formula, symmetry, case, method, remark, result
C22Br14, "C2/m, no. 12", -, r²SCAN+D3(BJ), -, hole effective mass mh* harmonically averaged over directions 2.071 m0
W3CrO12, "Cm, no. 8", at 20 GPa, rev-vdW-DF2, doubtful, hole effective mass mh* harmonically averaged over directions 1.524 m0
NaTaF6 (sodium hexafluorotantalate), "P4_2/mcm, no. 132", -, GGA-PBEsol, -, hole effective mass mh* harmonically averaged over directions 4.845 m0; elastic constant C11 45.99 GPa; elastic constant C12 17.03 GPa; elastic constant C13 14.79 GPa; elastic constant C33 38.15 GPa
C6HF2N3O6, "C2, no. 5", at 1.5 GPa, rVV10, doubtful, hole effective mass mh* harmonically averaged over directions 3.242 m0
SnGeSi2O8, Pm, -, mTASK, -, hole effective mass mh* harmonically averaged over directions 1.377 m0
CsRbWO4, "I-4, no. 82", on the lattice of CsRbOsO4, GGA-PBEsol, doubtful, hole effective mass mh* harmonically averaged over directions 5.972 m0
spinel lithium molybdate, -, -, GGA-PBEsol, doubtful, hole effective mass mh* harmonically averaged over directions 1.851 m0
Cs2LiNF6, "Fm-3m, no. 225", at 9 GPa, WC, doubtful, hole effective mass mh* harmonically averaged over directions 1.596 m0
CsSrCaO6Br, "R3, no. 146", on the lattice of CsSrCaO6I, DFT-LDA, doubtful, hole effective mass mh* harmonically averaged over directions 4.275 m0
Ca6SO2F6, "P-31m, no. 162", -, r²SCAN+D3(BJ)-ATM, doubtful, hole effective mass mh* harmonically averaged over directions 1.945 m0
wurtz-stannite AgCd2GaS4, -, "-3.6% uniaxial strain along [001], other dimensions held", PBEsol+D3(BJ), -, hole effective mass mh* harmonically averaged over directions 0.432 m0
C2H5N3O3, Cc, -, rVV10, doubtful, hole effective mass mh* harmonically averaged over directions 3.406 m0
Tl2Ni3Se4, Fmmm, -, r2SCAN meta-GGA, doubtful: the gap is so narrow that the bands may be inverted, hole effective mass mh* harmonically averaged over directions 1.389 m0
Rb2GeBr3Cl2I, "P1, no. 1", -, r2SCAN meta-GGA, -, hole effective mass mh* harmonically averaged over directions 0.871 m0; median optical excitation energy 6.823 eV
Y3SbO6, "R-3, no. 148", -, GGA-PBEsol, doubtful, hole effective mass mh* harmonically averaged over directions 2.078 m0
Cs4HfO4, C2/m, -, GGA-PBEsol, doubtful, hole effective mass mh* harmonically averaged over directions 3.802 m0